DFT results

AlLa3Ni3 (space group #63) | r²SCAN | rigidity modulus: 7 GPa | Young's modulus (Y): 22 GPa
Al15O48PdY16 (space group #2) | GGA-PBEsol | rigidity modulus: 108 GPa | Young's modulus (Y): 275 GPa
barium aluminate (BaAl2O4) (space group #14) | r²SCAN | rigidity modulus: 43 GPa | Young's modulus (Y): 113 GPa
AuIn3Pd5 (space group #193) | r²SCAN | rigidity modulus: 35 GPa | Young's modulus (Y): 98 GPa
ZrAgIn2 (space group P4/mmm) | r²SCAN | rigidity modulus: 48 GPa | Young's modulus (Y): 124 GPa
GePd3Sr4 (space group #25) | r²SCAN | rigidity modulus: 15 GPa | Young's modulus (Y): 39 GPa
CaF6Ge (space group #225) | r²SCAN | rigidity modulus: 27 GPa | Young's modulus (Y): 72 GPa
Sr4IrO6 (space group R-3c) | r²SCAN | rigidity modulus: 51 GPa | Young's modulus (Y): 133 GPa
Cu13Ge2 (space group #12) | r²SCAN | rigidity modulus: 47 GPa | Young's modulus (Y): 128 GPa
TlNbO4 (space group P2/c) | r²SCAN | rigidity modulus: 49 GPa | Young's modulus (Y): 132 GPa
IrP18Sb18Sc35 (space group #156) | r²SCAN | rigidity modulus: 51 GPa | Young's modulus (Y): 127 GPa
CaIn2O4 (space group Fd-3m) | r2SCAN+rVV10 | rigidity modulus: 40 GPa | Young's modulus (Y): 109 GPa
Al35As36P (space group #164) | r²SCAN | rigidity modulus: 43 GPa | Young's modulus (Y): 112 GPa
BiCu6Se6 (space group Pnma) | r²SCAN | rigidity modulus: 24 GPa | Young's modulus (Y): 65 GPa
Pt2Th (space group #139) | r2SCAN+rVV10 | rigidity modulus: 70 GPa | Young's modulus (Y): 184 GPa
Br5KSn2 (space group #140) | r2SCAN+rVV10 | rigidity modulus: 10 GPa | Young's modulus (Y): 26 GPa
CuAuF5 (space group P-1) | r²SCAN | rigidity modulus: 17 GPa | Young's modulus (Y): 46 GPa
NiAs-type scandium monotelluride (space group #194) | r2SCAN+rVV10 | rigidity modulus: 39 GPa | Young's modulus (Y): 98 GPa
Bi4O7 (space group #2) | r²SCAN | rigidity modulus: 41 GPa | Young's modulus (Y): 105 GPa
Ir5La7 (space group #12) | r2SCAN+rVV10 | rigidity modulus: 16 GPa | Young's modulus (Y): 42 GPa
InNOZn (space group #29) | r2SCAN+rVV10 | rigidity modulus: 46 GPa | Young's modulus (Y): 124 GPa
Te2Ti3 (space group #139) | r2SCAN+rVV10 | rigidity modulus: 33 GPa | Young's modulus (Y): 82 GPa
AuPd6V (space group #123) | r²SCAN | rigidity modulus: 56 GPa | Young's modulus (Y): 153 GPa
K2HgSnTe4 (space group I-42m) | r2SCAN+rVV10 | rigidity modulus: 13 GPa | Young's modulus (Y): 32 GPa